First-principles data

Calculations on SnPd₆Ca (No. 187) with r²SCAN yield a main component V_zz of the EFG tensor at Ca of 0.21 ×10²¹ V/m², an electric field gradient asymmetry η at the calcium nucleus of 0.00, a magnitude of C_Q(Ca) of 0.208 MHz, a highest Ca NQR frequency of 0.045 MHz, a main component V_zz of the EFG tensor at Sn of -1.58 ×10²¹ V/m² and an electric field gradient asymmetry η at the tin nucleus of 0.00.

Calculations on Fe₄Co₄Sr₈O₂₃ (No. 44) with r2SCAN+U yield a main component V_zz of the EFG tensor at Fe of 3.80 ×10²¹ V/m² and an electric field gradient asymmetry η at the iron nucleus of 0.57.

With r²SCAN, we obtain for Ga₃Cu₂Y (No. 191) a main component V_zz of the EFG tensor at Ga of -3.93 ×10²¹ V/m², an electric field gradient asymmetry η at the gallium nucleus of 0.51, a magnitude of C_Q(Ga) of 16.2 MHz and a highest Ga NQR frequency of 8.46 MHz.

Calculations on Cm2Ni2Cu (Immm) with r²SCAN yield a main component V_zz of the EFG tensor at Ni of 5.46 ×10²¹ V/m², an electric field gradient asymmetry η at the nickel nucleus of 0.35, a magnitude of C_Q(Ni) of 21.4 MHz, a highest Ni NQR frequency of 10.9 MHz, a main component V_zz of the EFG tensor at Cu of 5.69 ×10²¹ V/m² and an electric field gradient asymmetry η at the copper nucleus of 0.96.

Calculations on NaH₂I₃ (No. 36) with r2SCAN+rVV10 yield a main component V_zz of the EFG tensor at Na of 0.95 ×10²¹ V/m², an electric field gradient asymmetry η at the sodium nucleus of 0.03, a magnitude of C_Q(Na) of 2.39 MHz, a highest Na NQR frequency of 1.20 MHz, a main component V_zz of the EFG tensor at H of 1.36 ×10²¹ V/m² and an electric field gradient asymmetry η at the hydrogen nucleus of 0.01.

Calculations on AlZr₅ (No. 189) with r²SCAN yield a main component V_zz of the EFG tensor at Al of -0.54 ×10²¹ V/m², an electric field gradient asymmetry η at the aluminum nucleus of 0.00, a magnitude of C_Q(Al) of 1.90 MHz and a highest Al NQR frequency of 0.571 MHz.

Calculations on Ga₂AuAgTe₄ (No. 82) with r2SCAN+rVV10 yield a main component V_zz of the EFG tensor at Ag of 2.04 ×10²¹ V/m², an electric field gradient asymmetry η at the silver nucleus of 0.00, a main component V_zz of the EFG tensor at Te of -26.2 ×10²¹ V/m² and an electric field gradient asymmetry η at the tellurium nucleus of 0.67.

With r2SCAN+U+rVV10, we obtain for VRuCl₆ (No. 157) a main component V_zz of the EFG tensor at Ru of 14.5 ×10²¹ V/m², an electric field gradient asymmetry η at the ruthenium nucleus of 0.57, a magnitude of C_Q(Ru) of 162 MHz, a highest Ru NQR frequency of 46.0 MHz, a main component V_zz of the EFG tensor at V of 4.28 ×10²¹ V/m² and an electric field gradient asymmetry η at the vanadium nucleus of 0.08.